crystal; symmetry; system; method; remark; average electron effective mass [m0]
TiSiO4 (titanium orthosilicate); #164; -; DFT-PBE; -; 1.22
alpha-CsPbI3; Pm-3m; -; DFT-r2SCAN; -; 0.18
ordered Ge0.5Sn0.5S1.5Se0.5; #156; -; DFT-PBE; -; 0.38
copper zinc hafnium selenide Cu2ZnHfSe4; #82; +2% [001] uniaxial strain; DFT-PBEsol; -; 0.50
ordered In0.75Ga0.25Te; #97; +4.5% (001) biaxial strain; DFT-PBEsol; doubtful: the gap is so narrow that the bands may be inverted; 0.30
indium gallium scandium nitride InGa4ScN6; #8; lattice parameters set to InGa4AlN6 values; DFT-PBEsol; -; 0.20
SnSi5C6; #5; under 10 GPa; GLLB-SC; -; 0.31
ordered Al0.25Ga0.75P; #215; -1.2% (001) biaxial strain; WC; -; 0.31